With DFT-PBE, we obtain for rutile-type ZrO2 [P42/mnm] a formation energy per atom of -3.41 eV/atom. In the lab, ZrO2 (phase not stated) shows a formation enthalpy of -1097.5 kJ/mol (298 K).
Calculations on Pb4Sb2S5Te2 [#166] with rev-vdW-DF2 (remark: doubtful: the gap is so narrow that the bands may be inverted) yield a hole effective mass m_h* harmonically averaged over directions of 0.100 m_0.